Calculations on Fe4Zn3 in I4/mmm with GGA-PBEsol yield a lattice parameter a of 2.892 Å, a unit cell dimension c of 19.97 Å, a volumetric mass density of 8.344 g/cm³, a mean nearest-neighbour (NN) spacing of 2.434 Å and a shortest interatomic distance of 2.357 Å.
Calculations on Br substituting for Te in HfTe4 in C2/c (1 in 24) with GGA-PBEsol yield a lattice parameter a of 9.222 Å, a b-axis lattice constant of 9.240 Å, a unit cell dimension c of 7.082 Å, an avg. dopant–NN distance (3 neighbors) of 2.912 Å and a relative variation of the volume per atom of 0.586 %.
With r²SCAN, we obtain for an In-on-Mg substitution in BaCa$_{2}$Mg in P4/mmm (1 in 8) a lattice parameter a of 3.973 Å, a unit cell dimension c of 10.64 Å, an avg. dopant–NN distance (8 neighbors) of 3.367 Å and a relative variation of the volume per atom of -0.923 %.
When BaRuO3 (R-3m) is measured, a = 5.75, c = 21.6 Å (9R, ceramic). Calculations on 9R-BaRuO3 in R-3m with r²SCAN yield a lattice parameter a of 5.751 Å and a unit cell dimension c of 21.55 Å.